{"formula": "HfPd2Au6", "sg": "C2/m", "case": "(001) facet, film thickness 12.3 Å", "xc": "r²SCAN+SOC", "remark": "doubtful: it includes the strain energy of another functional's geometry", "surface energy [J/m2]": 1.18}
{"formula": "Fe2Ni5", "sg": "C2/c", "case": "(100) facet, film thickness 10.9 Å", "xc": "DFT (r2SCAN)", "density of states within about 0.2 eV of the Fermi level [states/eV per atom]": 0.781, "spin polarisation near the Fermi level [%]": -66.22, "largest spin moment on one atom [μB]": 3.135}